Simulation summary

Formula; Symmetry; Case; Theory; Remark; Result
beta-Ga2O3; C2/m, No. 12; substitutional carbon on the oxygen site, charge -1, at a 3-fold site of O, Cs symmetry, atom: the defect's C, with 3 Ga as neighbours; r²SCAN; -; "maximum eigenvalue of the atom's 3×3 on-site Hessian block (all other atoms frozen) 32.8 eV/Å²; self-force constant along the middle principal axis with the rest of the lattice frozen 29.4 eV/Å²; on-site force constant along the softest direction (all other atoms fixed) 5.28 eV/Å²"
conversion of adsorbed CH2CO and adsorbed oxygen into adsorbed CHCO and adsorbed OH on Ru(10-15); -; -; harmonic transition-state theory on optB88-vdW//rev-vdW-DF2; "the same calculation in rev-vdW-DF2 missed its lab check on barriers; a lower path, on which other bonds change too, may exist"; "lg(kf/s⁻¹) at 200 °C, site-normalised, unit coverages -3.5; lg(kf/s⁻¹) at 300 °C, site-normalised, unit coverages -0.6; lg(kf/s⁻¹) at 400 °C, site-normalised, unit coverages 1.5; common logarithm of the rate constant of the back reaction in s⁻¹ per site, at 300 °C and unit coverages -0.9"
[Hf(C3H2O4)(OH)4]²⁻ dianion in the aqueous phase; -; "octahedral, singlet, ligand bound by 2 carboxyl O; ligand, in any protonation state: malonate"; ωB97M-V/SMD//B3LYP-D4 with no outer waters; -; "orbital energy of the HOMO -9.772 eV; LUMO energy (may be a diffuse state) 0.855 eV; ΔE_solv (continuum model) -797.6 kJ/mol; dipole moment μ about the centre of mass 3.08 D"
amorphous In-Ga-Zn oxide (In:Ga:Zn = 1:1:4); -; "O atom (bonded to 4 Zn; 3.05 Å from the defect) at an O vacancy holding one H (charge +1; as H on metal; the missing O was bonded to 1 Ga and 2 Zn; nearest metals Zn at 1.9 Å, Ga at 1.9 Å, Zn at 2.3 Å, Zn at 3.5 Å and In at 3.6 Å)"; r²SCAN; "such values missed their lab check; a learned potential made the glass"; "¹⁷O quadrupolar coupling constant C_Q 1.31 MHz; electric field gradient asymmetry parameter 0.89"
substitutional Mg on the W site in freestanding 2H-WS2 monolayer; -; -; rev-vdW-DF2; such values missed their lab check; "(+/0) CTL above the VBM -0.02 eV; (+/0) CTL below the CBM 1.88 eV; position of the +1/0 defect transition level relative to E_vac -5.94 eV; (0/−) CTL above the VBM 0.95 eV; (0/−) CTL below the CBM 0.92 eV; position of the 0/-1 defect transition level relative to E_vac -4.98 eV"
CoSi; P213; free-standing 1.08 nm diameter [100] nanowire, 38 atoms per repeat, as Co19Si19, 300 K, current along the wire; PBEsol on rescaled r2SCAN geometries; "not checked against measurements; functionals differ widely on its moments"; "ballistic conductance 3.32 G₀; Sharvin conductance per unit area 0.281 ×10¹⁵ S/m²; ballistic conductance per unit area relative to bulk 3.72; fraction of bulk conductivity at the same constant scattering time 2.80; majority-spin fraction of the ballistic conductance 58 %"
COOH* → CO* + OH* on Si-terminated TaSi2(10-12); -; -; RPBE//rev-vdW-DF2; not checked against measurements; energy of reaction with all species adsorbed separately -1.00 eV
gaseous SnCl2; -; name: tin dichloride; ωB97X-D3(BJ); -; "Sn Hirshfeld charge 0.49 e; Hirshfeld partial charge on each chlorine atom -0.24 e"
pristine (110) facet of W; -; ordered monolayer of the carboxylic acid C12H24O2 (R-COOH → RCOO* + ½ H2, R = undecyl), 1-molecule cell, 3.54 molecules/nm²; rev-vdW-DF2; "this kind of calculation missed its lab check; such tilts were far too large; a carboxylate has bent over, and binds through its carbon too"; tail tilt angle θ from the surface normal 53 °
binding of the C6H4N3⁻ anion to [Pd(H2O)4]²⁺ yielding [Pd(C6H4N3)(H2O)3]⁺ + H2O in water; -; ligand, in any protonation state: benzotriazole; ωB97M-V/SMD//B3LYP-D4 with no outer waters; "this method missed its lab check; the method's mean absolute error on like measurements is 8.1 log units"; "log10 of the association constant at 25 °C 20.3; standard reaction free energy ΔG° at 25 °C -115.9 kJ/mol"
P substituting for Si at the Σ5 (310)[001] symmetric tilt grain boundary in fluorite CoSi2; -; boundary loaded with 1.12 solute atoms per nm²; RPBE; "not checked against measurements; a lower structure may exist"; segregation energy from the same sort of site in bulk CoSi2 (negative if bound) at the most stable site -0.56 eV
reaction NH2* → NH* + H* on Si-terminated ZrSi2(021) (axes c < a < b); -; -; rev-vdW-DF2; this method missed its lab check; activation energy (Ea) relative to the adsorbed reactant state 1.25 eV
gaseous IrCl3(NH2); -; name: amidotrichloroiridium; ωB97M-V//ωB97X-D3(BJ); a ground state's spin is unsure; energy change on structural relaxation of the anion after vertical electron attachment -0.39 eV
exchange reaction MoI4(g) + AlCl3(g) → MoClI3(g) + AlCl2I(g); -; -; ωB97X-D3(BJ); -; "ΔSr(T = 298 K, P = 1 bar) 26.4 J/(mol K); ZPE contribution to the enthalpy of reaction -0.1 kJ/mol"
gaseous SiH2(NSi2H6)⁻; -; singlet, anion of: (disilylamido)dihydridosilicon; ωB97X-D3(BJ); -; "distance from central Si to ligand H 1.542 Å; distance from central Si to ligand N 1.875 Å; H-Si-H angle (at the central atom) 93 degrees; H-Si-N angle (at the central atom) 97 degrees"
the gas-phase reaction SiMeCl3 → SiMeCl2 + Cl; -; -; CCSD(T)//PBE0-D3(BJ); -; BDE at 298 K 464.1 kJ/mol
H-loss channel forming Sn(NH2)⁻ in DEA to gaseous SnH(NH2); -; -; ωB97M-V//ωB97X-D3(BJ); not checked against measurements; reaction threshold energy from thermochemistry at 0 K 2.18 eV
gas-phase reaction Al(CH3CH(CH2)CH3)2Cp → Al(CH3CH(CH2)CH3)Cp + CH3CH(CH2)CH3; -; -; a collision-limit estimate on ωB97M(2)//PBE0-D3(BJ) with Lindemann falloff; not checked against measurements; upper bound on the rate constant as log10(k/s⁻¹), 300 °C, 100 Pa N2 -8.1
amorphous indium zinc oxide (2:1 In:Zn) with one O replaced by N; -; oxygen position formerly bound to one zinc (1.90 Å) and two indium atoms (2.05, 2.08 Å); r²SCAN; "a learned potential made the glass; not checked against measurements, and a related check on crystals missed; one site in one model; includes a lasting rearrangement of the glass"; (+/−) CTL above the VBM 0.64 eV
Co on the Al site at the (101)[010] symmetric tilt grain boundary in θ-CuAl2; -; most stable site, solute coverage of 1 atom per 0.92 nm²; r²SCAN; a lower structure of the clean boundary exists; "shortest Co-Al distance from the solute 2.35 Å; shortest Co-Cu distance from the solute 2.49 Å; net atomic charge of the Co solute (Bader) -2.28 e; Hirshfeld-projected local moment on the Co impurity atom 0.49 Bohr magnetons; V_Voronoi of the Co solute 12.9 Å3"
nitrogen substituting for oxygen in amorphous indium gallium zinc oxide (In:Ga:Zn = 4:1:1); -; mean value over the sites; HSE; "a learned potential made the glass; not checked against measurements, and a related check on crystals missed; the sites that gave a value needn't be typical"; reaction energy for filling the oxygen vacancy with ½N2 (charge state +2 → -1, Fermi level at the CBM, negative if favorable) 1.75 eV
reaction NH2* + NH* → NH3* + N* on N/Ti-terminated TiN(100); -; -; harmonic transition-state theory on rev-vdW-DF2; "this method missed its lab check on barriers; a lower minimum than the products' lies just after the saddle"; common logarithm of the rate constant of the back reaction in s⁻¹ per site, at 300 °C and unit coverages 11.6
the gas-phase dissociation TeH(NMe2)⁻ (in loosely held pieces) → Te(NMe2)⁻ + H; -; -; ωB97M-V//ωB97X-D3(BJ); not checked against measurements; ΔE of dissociation at 0 K 1.57 eV
gaseous Al2(C7H17N2)2H4 (C7H17N2 has SMILES CN(C)CC(C)(C)C[NH-]); -; from the crystal with space group P21/c, 2 formula units per primitive cell, hypothetical packing copied from the Ga analogue; rev-vdW-DF2; -; "magnitude of the molecular dipole 0.00 D; average Al–N bond length 2.000 Å"